Computed values

r2SCAN predicts that a Zn atom (neighbours O at 1.93, 1.95 and 1.99 Å; H at 1.72 Å; nearest metal Zn at 2.85 Å; 1.72 Å from the defect) at an O vacancy holding one H (charge -1; as H on metal; the missing O was bonded to 2 In and 2 Zn; nearest metals Zn at 2.1 Å, In at 2.2 Å, In at 2.3 Å, Zn at 2.3 Å and Ga at 3.4 Å) in low-density a-InGaZnO4 model with ρ = 5.24 g·cm⁻³ (remark: not checked against measurements; a learned potential made the glass; it may ionize in a larger cell; metals trap two of the electrons, and in HSE06 such forms are almost never as stable as charge +1; without the cell's charged background, about 0.2 eV higher per unit of positive charge; with the core hole its sign may differ) has a Zn 1s binding energy shift in the initial-state approximation, relative to the Zn mean in the pristine film of 0.24 eV and a Zn 1s BE shift (initial state only, same atom, defective minus pristine) of 0.59 eV.